We ran PBEsol on rescaled r2SCAN geometries on I at a vacancy trap on the Ni sublattice of Ni$_{3}$Al in Pm$\bar{3}$m, no. 221 (I with 11 Ni and 1 Al neighbors, one Al leaving its site to form the antisite Al_Ni, incl. vacancy formation, μ_I from HI consumed and H$_{2}$ released, μ_Ni from pure Ni) (remark: not checked against measurements; run without spin, though r2SCAN would give the crystal moments) and found that its E$_{sol}$ (no ZPE) is 2.47 eV and its ZPE-corrected solution energy (ZPE from r2SCAN) is 2.49 eV. We ran ωB97M-V//ωB97X-D3(BJ) on the gas-phase abstraction Al(CH3CH(CH3)O)(CH3)2 + Cl → Al(CH3CH(CH3)O)(CH2)(CH3) + HCl and found that its Eckart tunneling correction factor for the highest transition state at 100 °C is 1, its Eckart tunneling correction factor for the highest transition state at 200 °C is 1, its Eckart tunneling correction factor for the highest transition state at 300 °C is 1 and its Eckart tunneling correction factor for the highest transition state at 400 °C is 1. We ran HSE06 on r2SCAN+rVV10 geometries on Al,Mo-codoped polar orthorhombic HfO$_{2}$ (Pca2₁) with 6.25% Al and 3.12% Mo on the cation sites (fully relaxed, one Hf$_{29}$Al$_{2}$MoO$_{64}$ SQS, lowest unconstrained polarization switching pathway found for 32 f.u.) (remark: not checked against measurements; the saddle is unconfirmed) and found that its polarisation switching barrier is 26.3 meV per formula unit. We ran LAK with a full core hole on r2SCAN geometries on an O atom (neighbours In at 2.00 Å (which has 4 O), In at 2.03 Å (5 O), In at 2.19 Å (5 O); 3.04 Å from the defect) at an O vacancy (charge +2; the missing O was bonded to 1 In and 2 Zn; nearest metals In at 2.4 Å, Zn at 2.4 Å, Zn at 2.7 Å, In at 3.6 Å and In at 3.7 Å) in amorphous In-Zn oxide (In:Zn = 5:1) (remark: such values missed their lab check; a learned potential made the glass) and found that its O K-edge XANES onset shift (same atom, with defect minus without) is -0.97 eV and its O K-edge NEXAFS centroid shift referenced to the same atom without the defect is -0.16 eV.